Simulation summary

Task: estimate the DFT (r2SCAN) result for the oxygen interstitial (O_i) in the vicinity of the SiO2–4H-SiC(1-100) interface (0.0 Å deep in the 4H-SiC at interface 2, +1 charge state bonded to 1 C + 1 Si, -2 charge state bonded to 2 Si) (remark: one site in one model; one charge is only metastable; the same calculation in HSE06 missed its lab check).
Answer: defect level (+1/0) above E_V of 4H-SiC -0.17 eV